We ran DFT-LDA on a two-dimensional crystal of orthorhombic TiMoSe₄ (Pmma) (4L) and found that its density of states within about 0.2 eV of the Fermi level is 0.593 states/eV per atom.
When cubic Pt₂Cd₃Ga (Pn3̄m) is calculated with PET-OMAD-S (machine-learned potential) (remark: doubtful: the cell and its end members may not have kept one structure), the energy of mixing from PtCd2 and PtGa2 in the Fm-3m structure is 44.84 meV/atom.
We ran r2SCAN meta-GGA on monoclinic Ag₂CuSn(010) surface (P2₁/m) (film thickness 9.1 Å) and found that its work function is 4.49 eV.
We ran PBE+D3(BJ) on a neutral Te vacancy (site 3 of 6) in Bi5SbTe6 (P3m1) (36-atom cell) and found that its mean outward shift of the defect site's first shell of neighbours is -0.157 Å and its largest shift of a host atom is 0.175 Å.